formula & system & method & remark & result \\
\hline
SiH2Cl2 adsorbed on hydroxylated rutile SnO2(110), with 4.7 terminal OH and 4.7 bridging OH per nm² & coverage 0.78 per nm², intact & r2SCAN+rVV10 & - & net atoms-in-molecules (Bader) charge on the adsorbate 0.01 e; vacuum level shift upon adsorption 0.05 eV \\
B2(ads) on IrAl(110) with Al/Ir termination & - & rev-vdW-DF2 & - & net QTAIM charge on the adsorbate -0.91 e; ΔΦ upon adsorption (1 adsorbate per 1.02 nm²) -0.09 eV; highest harmonic vibrational frequency of the adsorbate 844 cm-1 \\
Br adatom on clean Rh(111) & adsorbate loading of 1.01 per nm² & r2SCAN+rVV10 & - & net atoms-in-molecules (Bader) charge on the adsorbate -0.28 e; change in work function on adsorption (ΔΦ) -0.13 eV; adsorbate spin magnetic moment from Hirshfeld partitioning (absolute value) 0.00 μ_B \\
NH2 adsorbed on a free monolayer of WS2 & coverage 0.72 per nm², intact & r2SCAN+rVV10 & - & net atoms-in-molecules (Bader) charge on the adsorbate -0.02 e; vacuum level shift upon adsorption -0.15 eV; adsorbate spin magnetic moment from Hirshfeld partitioning (absolute value) 0.92 μ_B \\
NH2/Mo(110) with 1.7 preadsorbed C6H5C2H5 per nm² & 1.75 nm² cell, PhEt: ethylbenzene & rev-vdW-DF2 & the search may have missed a lower arrangement of the layer & net QTAIM charge on the adsorbate -0.53 e; ΔΦ_ads -0.10 eV; highest harmonic vibrational frequency of the adsorbate 3404 cm-1 \\
SiBr2N(CH3)2* on ScSi(010) (Sc/Si termination, cell with c < a < b) & - & rev-vdW-DF2 & some starts fell apart, so it may be short-lived & net QTAIM charge on the adsorbate -0.89 e; ΔΦ upon adsorption (1 adsorbate per 1.16 nm²) 0.33 eV; highest harmonic vibrational frequency of the adsorbate 3023 cm-1 \\
AlMe2Cl adsorbed on bare α-Al2O3(1-102) & coverage 0.82 per nm², intact & r2SCAN+rVV10 & - & net atoms-in-molecules (Bader) charge on the adsorbate 0.05 e; vacuum level shift upon adsorption 0.32 eV \\
MeSO3H adsorbed on amorphous Si2N2O with 1.7 NH2, 3.4 OH and 3.4 NH per nm² & molecular adsorbate, areal density 0.85 nm⁻² & r2SCAN+rVV10 & one small patch, and a learned potential made the glass; the surface is metastable, as it has a lower form; at best metastable, as a reacted form is lower in r2SCAN+rVV10 & net atoms-in-molecules (Bader) charge on the adsorbate -0.03 e; vacuum level shift upon adsorption 0.42 eV \\